PBE gives a platinum dopant on a cobalt site in Co1 Fe2 Ni1 (Pmmm, #47) (Pt doping level: 12.5%) an average DOS within approximately ±0.4 eV of the Fermi level of 1.026 states/eV per atom, a spin polarization near the Fermi level of -49.37 %, a net spin magnetisation per cell of 58.01 μ_B and a largest on-site spin moment of 2.639 μ_B.
PBEsol predicts that a neutral zirconium-on-tantalum antisite (site 3 of 3) in C7 Ta5 Zr2 (C2/m, #12) (supercell of 28 atoms) has an average outward displacement of the defect's nearest neighbors of 0.045 Å and a largest displacement magnitude among host-lattice atoms of 0.050 Å.
PBE+D3(BJ) gives As2 Cd1 Si1(11-20) surface (R3m, #160) (t_film = 6.1 Å) a surface formation energy of 0.48 J/m2.
r2SCAN gives Ag1 Br6 In1 K2 (Fm-3m, #225) a Γ-point frequency of the computational cell's topmost phonon branch of 186.2 cm^-1.
PBEsol predicts that the (100) surface of ZrPtGe2 (Pmn21) (8.2 Å film) has a theoretical VBM–CBM gap of 0.00 eV.
r2SCAN gives As3 In4 Sb1 (P-43m, #215) a formation enthalpy of -0.34 eV/atom.
r²SCAN+D3(BJ)-ATM predicts that Ag1 Al2 Ti1(110) surface (P4/mmm, #123) (t_film = 6.1 Å) has a WF of 4.28 eV.
rev-vdW-DF2 predicts that a neutral Mn-on-P antisite in MnNiP2S6 (C2) (30-atom cell) has an average outward displacement of the defect's nearest neighbors of -0.042 Å and a largest displacement magnitude among host-lattice atoms of 0.609 Å.
PBEsol gives a neutral Sb-on-Fe antisite in half-Heusler TaFeSb (F-43m) (24-atom cell, from the pure elements) a formation energy E_f of 8.81 eV.
PBE gives B2 CoFe(110) surface (Pm-3m, #221) (t_film = 6.0 Å) a magnetization M of 2.24 μ_B/atom.
r²SCAN+rVV10 predicts that a copper dopant on a nickel site in Mn1 Ni1 (P4/mmm, #123) (substitution level 1/18) (remark: doubtful: it includes the strain energy of another functional's geometry) has a ΔE_sub of 0.11 eV.
PBE predicts that a zinc dopant on a gallium site in Al1 As3 Ga2 (Cm, #8) (substitution level 1/10) (remark: doubtful) has a ΔE_sub of 0.71 eV.
PBE+D3 predicts that a sheet of HAlO2 (Cmc21) (2 layers) has a theoretical lowest direct band-gap energy E_dir of 4.857 eV.
PET-MAD-S 1.6 (machine-learned potential) gives the (110) surface of HfCd (P4/nmm) (4.3 Å film) a surface formation energy of 1.48 J/m2.
PBEsol gives Cd1 Mg1 O3 Zn1 (Imm2, #44) a bulk modulus B of 122 GPa.
PBE gives a (110) slab of As1 In1 (thickness ~11 Å, N replacing the outermost As atoms) a WF of 4.44 eV.
PBEsol predicts that B2 Br1 La1 O4 (P-1, #2) has a formation enthalpy of -2.74 eV/atom.
PBEsol predicts that orthorhombic RuB2 has a formation enthalpy of -0.32 eV/atom.
r²SCAN+rVV10 gives a neutral missing germanium atom (site 2 of 4) in Ge4 Si1 Sn3 (P3m1, #156) (supercell of 32 atoms) an average DOS within approximately ±0.4 eV of the Fermi level of 0.194 states/eV per atom.
PBE gives a neutral missing bismuth atom in Bi2 O2 Te1 (I4/mmm, #139) (supercell of 25 atoms) an average DOS within approximately ±0.4 eV of the Fermi level of 0.334 states/eV per atom.
PBEsol predicts that the neutral fluorine interstitial in As1 In4 N3 (P-43m, #215) (supercell of 32 atoms) has a largest displacement magnitude among host-lattice atoms of 0.076 Å.
PBE predicts that a neutral missing tungsten atom (next to 6 Te) in Mo2 Se3 Te5 W2 (P3m1, #156) (supercell of 36 atoms) (remark: doubtful) has a net spin magnetisation per cell of 0.236 μ_B and a largest on-site spin moment of 0.035 μ_B.
PBE gives Nb1 O5 Ta1 (P21/m, #11) a theoretical VBM–CBM gap of 2.23 eV.
r2SCAN gives Ti substituting for Zr in HfZrO4 (Cmmm) (1 in 4) an a-axis lattice constant of 6.797 Å, a unit-cell parameter b of 6.809 Å, a lattice parameter c of 3.197 Å, a ⟨d⟩ from the doped site to its 6 NNs of 1.997 Å and a relative variation of the volume per atom of -2.450 %.
BLYP gives FeSi-type ZrSb(001) surface (t_film = 8.4 Å) a WF of 3.40 eV.
rev-vdW-DF2 gives a nanosheet of C3 Ge1 Si1 Sn3 (P3m1, #156) (number of layers: 1) (remark: doubtful) a WF of 4.25 eV.
LDA gives a neutral missing tin atom in Se4 Sn1 Ta1 (P-3m1, #164) (pure-element reservoirs, 24-atom supercell) (remark: doubtful: it includes the strain energy of another functional's geometry) a formation energy E_f of 3.84 eV.
PBEsol gives Au1 Ge2 (Fm-3m, #225) an average DOS within approximately ±0.2 eV of the Fermi level of 0.517 states/eV per atom and an average Fermi velocity of 8.649 10⁵ m/s.
optB88-vdW predicts that a neutral antimony-on-tellurium antisite (next to 2 Bi and 1 Sb) in a sheet of Bi1 S1 Sb1 Te2 (supercell of 20 atoms) has a theoretical largest gap near E_F of 0.751 eV and a theoretical ε(lowest unoccupied) − ε(highest occupied) of 0.000 eV.
SCAN gives Cd2 Cl1 P1(11-20) surface (P3m1, #156) (t_film = 6.4 Å) an ionisation energy of 5.58 eV.
PBEsol predicts that N6 Ti5 Zr1(100) surface (C2/m, #12) (t_film = 12.8 Å) has a WF of 3.06 eV.
SevenNet-0+D3(BJ) (machine-learned potential) gives a sheet of InGaS2 (P63mc) (1 layer) an energy of cleavage of 0.29 J/m2.